Simulation summary

With mTASK, we obtain for Ag2Mg2AsP (space group P4/nmm) (2/2 superlattice) a reciprocal of the direction-averaged inverse hole effective mass of 0.115 m0.